| Formula | Space group | System | Functional | Remark | Result |
|---|---|---|---|---|---|
| Os (osmium) | P6₃/mmc | self-supporting film (orientation (0001), thickness 1.08 nm), 5 atomic layers, with 7.7 H atoms/nm² adsorbed in an ordered layer on the top face, 300 K, current along [11-20], by projection on atomic spheres | r²SCAN | - | share of the ballistic conductance (on the adsorbed H) 0.2 %; share of the ballistic conductance (layer 1 from the top) 24.5 %; share of the ballistic conductance (layer 2 from the top) 16.5 %; share of the ballistic conductance (layer 3 from the top) 16.2 %; share of the ballistic conductance (layer 4 from the top) 17.3 %; share of the ballistic conductance (layer 5 from the top) 25.4 % |
| RhSi (rhodium silicide) | Pnma | self-supporting film (orientation (010), thickness 0.77 nm), 5 atomic layers, 300 K, current along [100], by projection on atomic spheres | r²SCAN | magnetic here, unlike the bulk, perhaps spuriously; functionals differ widely on its moments | share of the ballistic conductance (layer 1 from the top, Rh/Si) 28.1 %; share of the ballistic conductance (layer 2 from the top, Rh/Si) 13.3 %; share of the ballistic conductance (layer 3 from the top, Rh/Si) 17.2 % |